Simulation summary

formula & system & functional & imag. freq. (abs. value) [cm^-1] & sum of Hirshfeld charges on the atoms of the first reactant [e] \\
\hline
the transition state of the gas-phase protolysis MoO2F2 + HN(CH3)2 → MoO2(N(CH3)2)F + HF & singlet path & ωB97X-D3(BJ) & 177 & -0.17 \\